Computed values

When BiTaS₄ in P2/m, monoclinic is calculated with LDA, the energy of formation is -0.89 eV per atom.
We ran PBE+D3(BJ) on Ga2Al2NAs3 in R3m (remark: doubtful: it includes the strain energy of another functional's geometry) and found that its energy of formation is -0.19 eV per atom.
When TaNiSi in F-43m, cubic is calculated with PBEsol, the energy of formation is -0.38 eV per atom.
When RuCo₂PtSi₈ in P4/mmm, tetragonal is calculated with PBEsol, the energy of formation is -0.52 eV per atom.
We ran LDA on Cd₅Al₃ in Amm2, orthorhombic (remark: doubtful: it includes the strain energy of another functional's geometry) and found that its energy of formation is 0.10 eV per atom.
When Hf₅Nb₃ in Pm, monoclinic is calculated with PBEsol (remark: doubtful: it includes the strain energy of another functional's geometry), the energy of formation is 0.17 eV per atom.
We ran PBE on VFeN₂ in P-4m2, tetragonal and found that its energy of formation is -0.50 eV per atom.
When HoCoGa₃ in Pm-3m, cubic is calculated with PBE, the energy of formation is -0.49 eV per atom.
We ran PBEsol+D3(BJ) on a freestanding sheet of ordered AlTe₀.₅Se₀.₅ (remark: doubtful: it includes the strain energy of another functional's geometry) and found that its energy of formation is -0.30 eV per atom.
When Sb₂CO₅ in Imm2, orthorhombic is calculated with r²SCAN (remark: doubtful: it includes the strain energy of another functional's geometry), the energy of formation is -1.21 eV per atom.
We ran LDA on AgBPb in P63/mmc and found that its energy of formation is 1.16 eV per atom.
When Ta2Nb2MoRuN6 in P-6 is calculated with SevenNet-0 (machine-learned potential), the energy of formation is -0.52 eV per atom.
We ran MS2 on sulfohalite (Na₆S₂O₈FCl) (remark: doubtful: it includes the strain energy of another functional's geometry) and found that its energy of formation is -2.02 eV per atom.
We ran PBEsol on TiTa in P-3m1, trigonal and found that its energy of formation is 0.16 eV per atom.
When hexagonal epsilon-NbN (initial symmetry P63/mmc) is calculated with PBE, the energy of formation is -0.98 eV per atom. Measurements on NbN (phase not stated) find a formation enthalpy of -59 kcal/mol, or -1.28 eV/atom (298 K).
We ran PET-OMat-S (machine-learned potential) on ThNi₄Al₈ in I4/mmm, tetragonal and found that its energy of formation is -0.56 eV per atom.